Within r2SCAN+rVV10, amorphous Sn–Ga–In–O (16.8 at.% Sn, 12.5 at.% Ga, 7.3 at.% In and 63.4 at.% O) (remark: a learned potential made the glass; this method failed its lab check; its conductivities tend to be low) is found to have a κAF(300 K) of 0.817 W/(m·K) and a thermal diffusivity α at 300 K of 0.325 mm²/s. Within r2SCAN+rVV10, amorphous Al–Mg–Zr–O (26.9 at.% Al, 9 at.% Mg, 4.9 at.% Zr and 59.2 at.% O) (remark: a learned potential made the glass; this method failed its lab check; its conductivities tend to be low) is found to have a κAF(300 K) of 1.32 W/(m·K) and a thermal diffusivity α at 300 K of 0.537 mm²/s. Within r2SCAN+rVV10, amorphous Si–La–O (26.4 at.% Si, 8.3 at.% La and 65.3 at.% O) (remark: a learned potential made the glass; this method failed its lab check; its conductivities tend to be low) is found to have a κAF(300 K) of 0.685 W/(m·K) and a thermal diffusivity α at 300 K of 0.374 mm²/s. amorphous Hf–W–Ge–Ti–O (16.2 at.% Hf, 8.5 at.% W, 3.7 at.% Ge, 2.1 at.% Ti and 69.5 at.% O) was studied in r2SCAN+rVV10 (remark: a learned potential made the glass; the cells have voids; this method failed its lab check; its conductivities tend to be low), where its κAF(300 K) equals 0.602 W/(m·K) and its thermal diffusivity α at 300 K equals 0.279 mm²/s. Within r2SCAN+rVV10, amorphous Bi–W–Nb–Ta–O (19.3 at.% Bi, 6 at.% W, 4 at.% Nb, 4 at.% Ta and 66.8 at.% O) (remark: a learned potential made the glass; this method failed its lab check; its conductivities tend to be low) is found to have a κAF(300 K) of 0.504 W/(m·K) and a thermal diffusivity α at 300 K of 0.249 mm²/s. Within r2SCAN+rVV10, amorphous Al57Si33Y10 oxide (remark: a learned potential made the glass; this method failed its lab check; its conductivities tend to be low) is found to have a κAF(300 K) of 1.09 W/(m·K) and a thermal diffusivity α at 300 K of 0.507 mm²/s. Within r2SCAN+rVV10, amorphous La–Al–O (32.4 at.% La, 7.6 at.% Al and 60 at.% O) (remark: a learned potential made the glass; this method failed its lab check; its conductivities tend to be low) is found to have a κAF(300 K) of 0.726 W/(m·K) and a thermal diffusivity α at 300 K of 0.345 mm²/s. Within r2SCAN+rVV10, amorphous Si59C30H11 at 2.535 g/cm³ (remark: a learned potential made the glass; this method failed its lab check; its conductivities tend to be low) is found to have a κAF(300 K) of 0.833 W/(m·K) and a thermal diffusivity α at 300 K of 0.429 mm²/s.